crystal	symmetry	functional	absorption of a small sphere in water (400 to 700 nm) [μm²/μm³]	absorption of a small sphere in water (700 to 1350 nm) [μm²/μm³]
Al3RuSc4	#123	r2SCAN	12	3.2
Mg8Au2Ga	C2/m	r2SCAN	11	3.1
BiBa2TeO6	#225	r2SCAN	11	20
Ga5Zn2Mg4	#10	r2SCAN	7.8	1.2
Sn4Pd3Sr2	#69	r2SCAN	20	5.7
Pt2Tm	#227	r2SCAN	9.4	5.8
Nb5B2Sb	#140	r2SCAN	13	4.5
Pt4Pd5Mg4	#87	r2SCAN	17	4.2